Si–Si bond rupture in aqueous medium with F⁻ as the etching species (silicon represented by the cluster Si(OH)3–SiH3) (6 additional explicit H₂O, etchant at 1 mol L⁻¹, associative reaction path) was studied in ωB97M-V/SMD//B3LYP-D4 (remark: this method missed its lab check), where its electronic energy of the product complex relative to the separated reactants equals -153.4 kJ/mol.